Computed values

ZnInGaO4 (R3m, no. 160), vanadium replacing Zn, ordered structure, +3 charge state | HSE06 (remark: its small supercell probably lowers the symmetry) | V–O distance to the 3 nearest O neighbors: 1.73 angstrom | force constant k of the V–O stretch (3 nearest O atoms): 23.5 eV/Å² | interatomic distance r(V–O) to the 4th closest O atom: 1.76 angstrom | bond-stretching force constant k between V and its 4th closest O atom: 17.7 eV/Å² | interatomic distance r(V–O) to the 5th closest O atom: 2.47 angstrom | bond-stretching force constant k between V and its 5th closest O atom: -3.2 eV/Å²